Formula & Space group & System & Functional & Remark & Result & measured \\
\hline
BaTaO3 & Pm-3m & - & PBEsol & - & B0 196 GPa & - \\
La3PbN & Pm-3m & pressurized to 1 GPa & PBE & - & average DOS within approximately ±0.2 eV of the Fermi level 0.679 states/eV per atom & - \\
Ge3Si3N8 & Cc & pressurized to 10 GPa & r2SCAN & - & average electron effective mass 0.41 m_e & - \\
cubic CsSnBr3 & - & - & LAK & - & average electron effective mass 0.17 m_e & - \\
LuGaPAs & Pmm2 & -1.6% (010) biaxial strain & PBEsol & without LO-TO splitting & highest optical phonon frequency at Γ 317 cm-1 & - \\
Si3C5 & - & sheet, -0.8% biaxial strain in its plane & PBE & doubtful & E_vac − E_VBM 4.8 eV & - \\
MoGeSi & I4mm & - & PBE & - & V/N 15 Å^3/atom & - \\
TaNbS2Se2 & P3m1 & - & PBE+D3(BJ) & - & average DOS within approximately ±0.2 eV of the Fermi level 0.850 states/eV per atom & - \\
Mn4InAlB4 & Cmmm & sheared by +1.5% between the [001] and [100] axes & PBEsol & - & mean nearest-neighbor separation 2.016 Å; min. B–1NN distance 1.714 Å; maximum first-shell B–neighbour separation r_max 1.763 Å & - \\
HfNi12Ga3 & P4/mmm & +1% (001) biaxial strain & LDA & - & V/N 11 Å^3/atom & - \\
WZ AlAs & - & +3.6% (10-10) biaxial strain & PBE & doubtful & static dielectric constant κ 12 & unstrained AlAs (zincblende, F-43m): static permittivity 10.1 (298 K) \\
Cs2Tl2BrCl5 & I4mm & uniaxially strained by -2.4% along [100] & HSE06@PBE & - & calculated bandgap energy 1.2 eV & - \\
K2CO3 & P63/mmc & +3% uniaxial strain along [0001] & PBE & - & lowest zone-center optical phonon frequency (negative if imaginary) 41.47 cm-1; direction-averaged optical dielectric constant 2.236; mean long-wavelength refractive index 1.496; birefringence Δn (ne − no) -0.139 & unstrained K2CO3 (monoclinic): refractive index 1.426 (at 589 nm, lower of two listed indices) \\
GaSc2BN4 & P3m1 & - & PBEsol & - & V/N 11 Å^3/atom & - \\
Ca2SnZrO6 & Fm-3m & pressurized to 10 GPa & PBE & - & calculated min. direct gap 4.267 eV & - \\
GaAl3O6 & R3 & +1.5% (0001) biaxial strain & r2SCAN & - & strain energy per atom 6.940 meV/atom; average in-plane stress (σxx + σyy)/2 (tensile > 0) 8.275 GPa & - \\